Calculated properties

Q: What does PBE+rVV10L give for the (110) face of TiSnS$_{4}$ (Imma) (10.2 Å thick layer)?
A: The ionization potential (IP) is 6.29 eV.

Q: What does PBEsol give for the (001) face of CaWO$_{4}$ (I4$_{1}$/a) (8.6 Å thick layer)?
A: The ionization potential (IP) is 7.46 eV.

Q: What does PBEsol give for the (001) face of Ba$_{2}$ZnO$_{3}$ (C2/c) (6.2 Å thick layer)?
A: The ionization potential (IP) is 4.08 eV.

Q: What does PBE give for the (111) face of vacancy-ordered double perovskite Rb$_{2}$SnBr$_{6}$ (18.4 Å thick layer)?
A: The ionization potential (IP) is 6.30 eV.

Task: estimate the PBE result for the (100) face of GeSc$_{2}$Te$_{4}$ (I-4m2) (8.9 Å thick layer).
Answer: ionization potential (IP) 4.76 eV

Q: What does HSE06 give for a neutral W monovacancy in a sheet of WSe$_{2}$ (supercell of 36 atoms) (remark: doubtful: the step to a band edge, which was taken from another method's bands, may not hold here)?
A: The ionization potential (IP) is 5.30 eV.

Q: What does HSE06@PBE give for a sheet of Ga2TeSe (P63mc) (3 layers) (remark: doubtful)?
A: The ionization potential (IP) is 4.83 eV.

Q: What does PBEsol give for the (100) face of CsCuO (Cmcm) (5.9 Å thick layer)?
A: The ionization potential (IP) is 1.94 eV.

Q: What does PBEsol give for the (10-10) face of wurtzite CdO (P6$_{3}$mc) (15.7 Å thick layer)?
A: The ionization potential (IP) is 5.67 eV.

Q: What does PBE+D3(BJ) give for a 2D sheet of Mg$_{2}$SiSe$_{6}$S (R3) (1L) (remark: doubtful)?
A: The ionization potential (IP) is 5.67 eV.

Task: estimate the PBE result for the (111) face of diamond cubic Si (Fd-3m) (H-terminated 12.6 Å slab).
Answer: ionization potential (IP) 4.78 eV

Task: estimate the LDA result for the (11-20) surface of AlBAsSb (R3m) (3.9 Å film).
Answer: ionization potential (IP) 5.31 eV